Computed values

CuPt3Si4Sr2 (P-4m2) | DFT-r2SCAN | electron occupation of the 5d subshell per platinum atom 9.0 | E_F-referenced center of mass of the occupied Pt 5d partial DOS -4.19 eV | electron occupation of the 3d subshell per copper atom 9.7 | E_F-referenced center of mass of the occupied Cu 3d partial DOS -3.40 eV | electron occupation of the 3p subshell per silicon atom 3.1 | E_F-referenced center of mass of the occupied Si 3p partial DOS -3.53 eV
Co2GaLi3O6 (P-3m1) | r2SCAN+U | electron occupation of the 3d subshell per cobalt atom 7.2 | centroid of the occupied Co 3d PDOS (E_VBM = 0) -1.98 eV | electron occupation of the 4s subshell per gallium atom 0.5 | centroid of the occupied Ga 4s PDOS (E_VBM = 0) -6.15 eV | electron occupation of the 4p subshell per gallium atom 0.7 | centroid of the occupied Ga 4p PDOS (E_VBM = 0) -4.20 eV
BBiO9Se3 (P2_1/c) | DFT-r2SCAN | electron occupation of the 4p subshell per selenium atom 2.1 | centroid of the occupied Se 4p PDOS (E_VBM = 0) -5.00 eV | electron occupation of the 2p subshell per oxygen atom 4.8 | centroid of the occupied O 2p PDOS (E_VBM = 0) -3.06 eV
SrAu3Ge2 (C2/m) | DFT-r2SCAN | electron occupation of the 5d subshell per gold atom 9.7 | E_F-referenced center of mass of the occupied Au 5d partial DOS -4.74 eV | electron occupation of the 4s subshell per germanium atom 1.6 | E_F-referenced center of mass of the occupied Ge 4s partial DOS -8.80 eV | electron occupation of the 4p subshell per germanium atom 3.2 | E_F-referenced center of mass of the occupied Ge 4p partial DOS -3.39 eV